Computed values

trigonal ZrHfS3Se (P3m1), neutral S vacancy (site 2 of 3), supercell size: 24 atoms | r2SCAN+D3(BJ) | mean outward relaxation of the nearest neighbours around the defect 0.080 Å | displacement d_max of the most displaced host atom 0.082 Å
Rb2SnO2 (P212121), neutral Rb vacancy (4-fold site), 40-atom cell | GGA-PBE | mean outward relaxation of the nearest neighbours around the defect 0.140 Å | displacement d_max of the most displaced host atom 0.531 Å
trigonal Na3Cl2I (P-3m1), neutral Na vacancy (next to 6 Cl), supercell size: 24 atoms | GGA-PBE | mean outward relaxation of the nearest neighbours around the defect 0.118 Å | displacement d_max of the most displaced host atom 0.287 Å
tetragonal Si4C3Ge (P-4m2), neutral Si antisite on the Ge site, supercell size: 32 atoms | r²SCAN | mean outward relaxation of the nearest neighbours around the defect -0.036 Å | displacement d_max of the most displaced host atom 0.037 Å
tetragonal AuPtTi2 (P4/mmm), neutral Pt antisite on the Ti site, supercell size: 32 atoms | GGA-PBEsol | mean outward relaxation of the nearest neighbours around the defect -0.001 Å | displacement d_max of the most displaced host atom 0.080 Å
Ga5AlP6 (P3m1), neutral P vacancy (site 5 of 6), 36-atom cell | GGA-PBEsol | mean outward relaxation of the nearest neighbours around the defect -0.226 Å | displacement d_max of the most displaced host atom 0.299 Å
monoclinic SnAlCu3Ag3 (Pm), neutral Sn vacancy, supercell size: 32 atoms | r²SCAN | mean outward relaxation of the nearest neighbours around the defect -0.061 Å | displacement d_max of the most displaced host atom 0.505 Å
rhombohedral NbHf3C4 (R-3m), neutral Nb vacancy, supercell size: 32 atoms | r²SCAN | mean outward relaxation of the nearest neighbours around the defect 0.084 Å | displacement d_max of the most displaced host atom 0.088 Å
trigonal NbTaN (P31m), neutral Ta vacancy, supercell size: 27 atoms | r²SCAN | mean outward relaxation of the nearest neighbours around the defect 0.053 Å | displacement d_max of the most displaced host atom 0.156 Å
rhombohedral AlIn3P3Sb (R3m), neutral P antisite on the Al site, supercell size: 32 atoms | r²SCAN | mean outward relaxation of the nearest neighbours around the defect 0.023 Å | displacement d_max of the most displaced host atom 0.231 Å
SrCaTi2O6 (I-42m), neutral Sr-on-Ca antisite, 40-atom cell | GGA-PBEsol | mean outward relaxation of the nearest neighbours around the defect 0.064 Å | displacement d_max of the most displaced host atom 0.103 Å
orthorhombic Al12NbTa2Ti (Pmmm), neutral Nb antisite on the Al site (site 5 of 6), supercell size: 32 atoms | GGA-PBE | mean outward relaxation of the nearest neighbours around the defect 0.020 Å | displacement d_max of the most displaced host atom 0.062 Å
Hf2TiNb3N6 (P3m1), neutral Ti vacancy, 48-atom cell | r²SCAN | mean outward relaxation of the nearest neighbours around the defect 0.092 Å | displacement d_max of the most displaced host atom 0.101 Å
trigonal HgCd2S3 (P3m1), neutral Cd vacancy (site 1 of 4), supercell size: 36 atoms | GGA-PBEsol | mean outward relaxation of the nearest neighbours around the defect -0.125 Å | displacement d_max of the most displaced host atom 0.233 Å
tetragonal Ga2InSb3 (I-4m2), neutral Sb vacancy (next to 4 Ga), supercell size: 30 atoms | GGA-PBEsol | mean outward relaxation of the nearest neighbours around the defect -0.540 Å | displacement d_max of the most displaced host atom 0.649 Å
cubic Co2MnGe (Fm-3m), neutral Ge antisite on the Co site, supercell size: 32 atoms | GGA-PBE | mean outward relaxation of the nearest neighbours around the defect 0.080 Å | displacement d_max of the most displaced host atom 0.142 Å